Simulation summary

With r²SCAN molecular dynamics, we obtain for one impact of a neutral 50 eV Ar atom on fluorinated monoclinic HfO2(-111), with 18.3 F per nm², after adding 6.1 HF per nm² (incident along the normal, aimed at a point 0.1 Å from the highest Hf atom, on a line that passes 1.11 Å from F 1.6 Å above the top and 1.72 Å from F 1.2 Å above the top, slab at 0 K) (remark: one trajectory, not a mean) a largest depth attained by Ar along the inward normal from the uppermost host atom (negative above it) of -1.42 Å, a shortest distance reached between the projectile and any fluorine atom of 1.57 Å, a shortest distance reached between the projectile and any hydrogen atom of 2.07 Å and a shortest distance reached between the projectile and any hafnium atom of 1.55 Å.

Calculations on a single tungsten adatom on a bare NiAl(110) surface with RPBE (remark: the same calculation in r2SCAN+rVV10 missed its lab check on barriers) yield a lowest-barrier direction's hop activation energy of 0.913 eV.

Calculations on C on the O site paired with C on the O site in α-aluminium oxide (space group R-3c, #167) (charge-state-specific ground-state geometry) with DFT (r2SCAN) (remark: the supercell may bias an open shell's anisotropy; not checked against measurements) yield a lowest principal elastic dipole moment at charge 0 (positive sign: defect expands the lattice) of 1.4 eV, a middle principal value of the elastic dipole tensor Pij at q = 0 (positive = expands the crystal) of 19.5 eV and an elastic dipole tensor, max. principal value (q = 0, > 0 for expansion) of 22.2 eV.

Calculations on a loss peak (mostly the O-H stretch of weakly hydrogen-bonded OH bonded to Si; the lower in wavenumber of 2 such) in the infrared difference spectrum (after less before, reacting groups only, field normal to the surface, 20 cm-1 line width) of the step Ru(chd)(CO)3 → Ru(chd)(CO)2* + CO (chd = 1,3-cyclohexadiene) on SiO2(101) (α-cristobalite, 4.9 single silanols/nm²) (in-plane cell area of 1.6 nm²) with r²SCAN+rVV10 (remark: such values missed their lab check in r2SCAN+rVV10; the product may have lower forms) yield a harmonic wavenumber of 3703 1/cm.

With rev-vdW-DF2, we obtain for the decomposition of surface-bound CH3NC(CH3)O to surface-bound CH3C(O)NCH2 and hydrogen adatom on Cu(111) a length of the breaking C-H bond in the transition state of 1.85 Å, a modulus of the imaginary harmonic frequency of the transition structure on a rigid slab of 652 1/cm, a transition-state net Bader charge of the adsorbate of -0.66 e and a zero-point energy correction to the forward activation energy of -0.20 eV.

With r²SCAN+rVV10, we obtain for the band of the rock of SiH2 bonded to C and Ge (mixed with the rock of CH3 bonded to Si; one mode per cell) at the reacting site after the step SiH3CH3(g) → SiH2CH3* + H* (at two bonded surface atoms (bare Ge and bare Ge)) on otherwise H-covered Si(110) (1.3 nm² cell) (remark: the product may have lower forms) a harmonic wavenumber of 461 1/cm and a harmonic frequency of the deuterated isotopologue (D replacing H) of 342 1/cm.

Calculations on the band of the bend of OH bonded to two Zn (the lower in wavenumber of 2 such; one mode per cell) at the reacting site before the step O-AlCl2* + H2O → O-AlCl(OH)* + HCl (earlier: AlCl3 monomer binds at O-H and loses Cl as HCl) on amorphous InGaZnO4 slab bearing 6.9 OH per square nanometer of surface (in-plane cell area of 1.2 nm²) with r²SCAN+rVV10 (remark: not checked against measurements; one small patch, and a learned potential made the glass) yield an IIR per cell (E ⊥ surface) of 0.5 km/mol.

With DFT (r2SCAN), we obtain for a Ga atom (bonded to 4 O; 3.92 Å from the defect) at an O vacancy holding one H (charge +1; as H on metal; the missing O was bonded to 2 Ga and 1 Zn; nearest metals Zn at 1.6 Å, Ga at 1.7 Å, Ga at 3.1 Å, Ga at 3.1 Å and Ga at 3.3 Å) in amorphous InGaZnO_x (In/Ga/Zn molar ratio 1/4/1) (remark: such values missed their lab check; a learned potential made the glass) a C_Q(⁷¹Ga) of -19.6 MHz and a quadrupolar asymmetry parameter ηQ of 0.52.

Calculations on MoI4* → MoI3* + I* on Mo(110) already carrying 10.7 × 10¹⁴ Si adatoms/cm² (in-plane cell area 1.12 nm²) with harmonic transition-state theory on r²SCAN+rVV10//rev-vdW-DF2 (remark: the same calculation in rev-vdW-DF2 missed its lab check on clean surfaces' barriers; may be too fast, as any rise to the separated fragments isn't counted) yield a log10 of the reactive sticking coefficient at 300 °C of 0.0.

Calculations on an I atom (bonded to Hf; one of 2 alike) of intact adsorbed HfI4 on hydroxylated (-111) face of monoclinic-phase ZrO2 bearing 4.5 bridging OH groups per square nanometer (at a coverage of 0.75/nm²) with HSE06 ΔSCF on r²SCAN+rVV10 geometries (remark: not checked against measurements; a bond of the surface opens) yield a ΔBE(I 3d5/2) vs. I bonded to Hf in HfI4(g) of -2.97 eV.

With PBEsol on HSE06 geometries, we obtain for Al on Ga's site next to Be on Ga's site in beta-Ga2O3 (space group C2/m) (charge 0, spin 1/2, on the Ga site with 4 O at a mean 1.84 Å and the Ga site with 6 O at a mean 2.00 Å, about C1 symmetry, nucleus: Ga with 6 O at 1.92 to 2.08 Å, 2.08 Å from the atom with the most spin, the higher in isotropic coupling's size of 2 such) (remark: the isotropic part lacks core polarization) a ⁶⁹Ga isotropic hyperfine coupling of -56.5 MHz and an anisotropic part (A∥ − a_iso)/2 of the ⁶⁹Ga hyperfine interaction of -0.91 MHz.

With r²SCAN on HSE06 geometries, we obtain for Mg on the B site paired with C on the B site in h-boron nitride (space group P6_3/mmc, #194) (at the measured lattice, charge +1, spin 1/2, about C1 symmetry, nucleus: Mg with 4 N at 1.94 to 2.14 Å, part of the defect, 1.97 Å from the atom with the most spin) a ²⁵Mg quadrupolar coupling constant CQ of -8.32 MHz and an integrated spin magnetization in the atom's Voronoi volume of 0.002 electrons.